Computed values

SrSi2 (P4332)
functional: PET-OMAD-S (machine-learned potential)
bulk modulus: 58 GPa
experiment: bulk modulus = 50.3 GPa (SrSi2 type)

BaMgSb (I4/mmm)
functional: GGA-PBEsol
bulk modulus: 35 GPa

Mg2Pt4Ag2B (I4/mmm)
functional: PET-OMAD-S (machine-learned potential)
bulk modulus: 155 GPa

TaRh (P4/mmm)
functional: MACE-MPA-0 (machine-learned potential)
bulk modulus: 231 GPa

Mg₃YAu₄ (P4/mmm, no. 123)
functional: PET-OMAD-S (machine-learned potential)
bulk modulus: 87 GPa

HfZr₃Ni₂Ga₆ (R3m, no. 160)
functional: GGA-PBEsol
bulk modulus: 142 GPa

Co4AlSi3 (Im-3m)
functional: HSE
bulk modulus: 232 GPa

Mg₂GeSe₄ (Fd3̄m, no. 227)
functional: SevenNet-0+D3(BJ) (machine-learned potential)
bulk modulus: 65 GPa

Ti3Fe2Ga3 (P-62m)
functional: MACE-MPA-0 (machine-learned potential)
bulk modulus: 115 GPa

MgIrZn₂ (P4/mmm, no. 123)
functional: HSE
bulk modulus: 125 GPa

HfTi2Al4 (I4/mmm)
functional: PET-OMAD-S (machine-learned potential)
bulk modulus: 103 GPa

In₅P₂As₃ (I4̄m2, no. 119)
functional: GFN1-xTB (tight binding)
bulk modulus: 58 GPa

LaPt4Zn (Cmmm)
functional: HSE
bulk modulus: 164 GPa

ScAl2N3 (I-4m2)
functional: BEEF-vdW
bulk modulus: 171 GPa

Cd₃Sc₃P₃SeS₂ (Cm, no. 8)
functional: PET-OMat-S (machine-learned potential)
bulk modulus: 56 GPa

TaMo3C2N2 (P3m1)
functional: GGA-PBEsol
bulk modulus: 360 GPa

Sc₃MgIn₂ (P4/mmm, no. 123)
functional: HSE
bulk modulus: 66 GPa

ScYAl2N4 (P2/m)
functional: GGA-PBEsol
bulk modulus: 215 GPa

Sn₂Ge₄Se₂TeS₃ (Cm, no. 8)
functional: r²SCAN
remark: doubtful: it relaxed to a cell whose proportions differ from the given one's by over 8%
bulk modulus: 28 GPa

LuAu₄ (I4/mmm, no. 139)
functional: PET-OMAD-S (machine-learned potential)
bulk modulus: 125 GPa

In₂GaAlSb₄ (P3m1, no. 156)
functional: HSE
bulk modulus: 49 GPa

TiRhCu (C2/c, no. 15)
functional: GGA-PBEsol
bulk modulus: 194 GPa

CdZn5S3Se3 (P3m1)
functional: PET-OMat-S (machine-learned potential)
bulk modulus: 58 GPa

YSc₂InN₄ (R3m, no. 160)
functional: MACE-MPA-0+D3(BJ) (machine-learned potential)
bulk modulus: 184 GPa

Sc₃HfAl₈ (P3m1, no. 156)
functional: GGA-PBEsol
bulk modulus: 100 GPa

MgNi2Al (P4/mmm)
functional: MACE-MPA-0 (machine-learned potential)
bulk modulus: 112 GPa

HfZrCN (Pmn2₁, no. 31)
functional: PET-MAD-S 1.6 (machine-learned potential)
bulk modulus: 219 GPa

Na3Bi2SbTe6 (C2/m)
functional: GGA-PBEsol
remark: doubtful: it relaxed to a cell whose proportions differ from the given one's by over 8%
bulk modulus: 30 GPa

Ta2Ir (I4/mcm)
functional: GGA-PBEsol
bulk modulus: 259 GPa

TiAuIn (F-43m)
functional: WC
bulk modulus: 117 GPa

Y₂Zn₄AlGa₃ (C222, no. 21)
functional: GGA-PBEsol
bulk modulus: 88 GPa

CuIn₄Sb (C2/m, no. 12)
functional: GGA-PBEsol
bulk modulus: 49 GPa